DFT results

1. (0001)-oriented α-Al₂O₃ with its surface hydroxylated to 15.3 bridging OH per nm², Al atom (in AlHO; bonded to O, and to 3 O of the surface) of the adsorbed product of the step (O)2AlCl* + H2O → (O)2Al(OH)* + HCl (earlier: AlCl3 monomer binds at O-H and loses Cl as HCl, then the grafted group loses Cl as HCl to another O-H), coverage 0.73 per nm²: r2SCAN ΔSCF on r2SCAN+rVV10 geometries (remark: not checked against measurements; the product may have lower forms) aluminum 2p3/2 core-electron binding energy shift (ΔCEBE) from Al bonded to 3 Cl in gaseous AlCl₃ -5.16 eV, Al 2p3/2 CLS in the initial-state approximation, relative to Al bonded to 3 Cl in an isolated AlCl₃ molecule -4.60 eV, final-state term of ΔBE(Al 2p3/2) vs. gas-phase AlCl₃ (reference Al bonded to 3 Cl) -0.56 eV
2. bare, unpassivated (10-10) AlN, surface Al atom (bonded to 3 N, and to O of the adsorbate; level with the adsorbate-free surface's top heavy atom) beside reacted AlMe2(OiPr) (split into C4H10AlO (on Al and N) and CH3 (on Al)), coverage 0.59 per nm²: HSE06 ΔSCF on r2SCAN+rVV10 geometries (remark: its lab check passed, but had no case like this; other products may be lower) aluminum 2p3/2 core-electron binding energy shift (ΔCEBE) from the same level in the substrate 0.45 eV